Computed values

According to r2SCAN+rVV10, Ag6BrCl5 [P3m1] has an enthalpy of formation of -0.55 eV atom⁻¹.

According to r²SCAN, orthorhombic Sc3Hf5 [Pmm2] has a total magnetic moment per atom of 0.03 μB per atom.

At the r2SCAN+U level, orthorhombic NiMnO2(OH) [Cmc2_1] shows a c-axis hole mass mh,c of 1.1 mₑ, a m*h,a of 4.8 mₑ and a mh* along b of 26 mₑ.

According to r²SCAN, YPd8Au2 [C2/m] has a ρ × λ (worst axis) of 19.9 ×10⁻¹⁶ Ω m².